First-principles data

compound, case, theory, remark, result
"C substituting for O, with H added, near the a-HfO₂/a-InGaZnO₄ interface", 6.7 Å into the amorphous InGaZnO4 from interface 1, TASK, one site in one model; a metastable level in HSE06; the glass itself may hold the carrier; the passivant doesn't stay bonded at the defect; includes a wider rearrangement of the stack; the same calculation in HSE06 missed its lab check, +2/+1 trap level above the valence band edge of amorphous InGaZnO₄ 1.81 eV; +1/0 trap level above the valence band edge of amorphous InGaZnO₄ 0.92 eV
"Sn substituting for Ga, with H added, near the a-Al₂O₃/a-InGaZnO₄ interface", 2.5 Å into the amorphous InGaZnO4 from interface 2, TASK, one site in one model; one charge is only metastable; the glass itself may hold the carrier; includes a wider rearrangement of the stack; the same calculation in HSE06 missed its lab check, +2/+1 trap level above the valence band edge of amorphous InGaZnO₄ 3.24 eV